Simulation summary

crystal	space group	theory	result
potassium octafluororhenate(VI)	Pnma	r²SCAN	electron m* (∥ b) 9.4 mₑ
Mg4Te3S	Pmm2	r²SCAN+rVV10	electron m* (∥ c) 0.28 mₑ; electron m* (∥ b) 0.29 mₑ; electron effective mass along the a axis 0.31 mₑ